Calculated properties

B2 PdCu (Pm-3m), averaged over orientations, single crystal with fully diffuse surfaces
functional: RPBE + a Boltzmann size-effect model
remark: not checked against measurements; its bulk resistivity comes from a calculation that missed its lab check
electrical resistivity as a 5 nm thin film at 295 K: 14.5 μΩ·cm
electrical resistivity as a 10 nm thin film at 295 K: 9.79 μΩ·cm
electrical resistivity as a 20 nm thin film at 295 K: 7.19 μΩ·cm
electrical resistivity as a 50 nm thin film at 295 K: 5.50 μΩ·cm